Calculated properties

gas-phase reaction ZrF3 → ZrF2 + F by ωB97M(2)//PBE0-D3(BJ) (remark: not checked against measurements; a ground state's spin is unsure) => bond dissociation enthalpy (BDE) at 298 K 671.5 kJ mol⁻¹
gaseous NC4H8, name: the neutral radical of the pyrrolidino ligand by ωB97M-V without VV10//ωB97X-D3(BJ) (remark: not checked against measurements) => α_iso (static, electronic) 8.32 Å^3
reactant complex of the gas-phase abstraction Ir(acac)(cod) + H → Ir(cyclo[CH2CH2CHCHCH2CHCHCH])(acac) + H2, doublet; acac: acetylacetonate, cod: 1,5-cyclooctadiene by PW6B95-D3(BJ)//ωB97X-D3(BJ) (remark: not checked against measurements) => H(298 K) − ΣH(free reactants, 298 K) -121.2 kJ mol⁻¹
SiH2(NEt2)2 adsorbed on TiN(111), with a full layer of O in the places of the next N, undissociated, 0.68 molecules/nm² by rev-vdW-DF2 (remark: an idealized termination; at best metastable, as a reacted form is lower in r2SCAN+rVV10; a bond of the surface opens) => shortest N_ads–Ti_surf bond distance 2.14 Å